r2SCAN+D3(BJ) run on trigonal Ac2SiBr2 in P-3m1, two-dimensional crystal, 3 layers finished: cleavage energy = 0.20 J/m2
HSE run on (110) tetragonal CaMg4La5 surface in P4/mmm, 8.3 Å film finished: work function = 3.12 eV